Computed values

Crystal; Case; Functional; Shortest interfacial N–Ir bond, adsorbate N to surface Ir [Å]; r(N–H) within the adsorbate [Å]; N–N bond distance in the adsorbate [Å]
N2H4 adsorbed on Ir(211) precovered with 1.6 hfac per nm²; 1.82 nm² cell, hfac: hexafluoroacetylacetonate; rev-vdW-DF2; 2.16; 1.03; 1.48